Computed values

Q: What does r2SCAN+rVV10 give for a bilayer of H-MoSTe (Te-Mo-S from the bottom) on H-MoSTe (S-Mo-Te from the bottom) midway between AbA BcB and AbA CaC stacking (stacking written from the bottom layer up, anion sites capitalized) (remark: not checked against measurements)?
A: The relative energy with respect to AbA BcB stacking is 12.48 meV per unit cell and the interlayer separation measured between the facing planes of atoms is 3.831 angstrom.

Q: What does r2SCAN+rVV10 give for a bilayer of WSSe (S-W-Se from the bottom) on WSSe (Se-W-S from the bottom) in AbA AbA stacking (-2% in-plane biaxial strain, sites labeled bottom to top, uppercase for anions and lowercase for cations) (remark: not checked against measurements)?
A: The relative energy with respect to AbA BcB stacking is 67.03 meV per unit cell and the interlayer separation measured between the facing planes of atoms is 3.705 angstrom.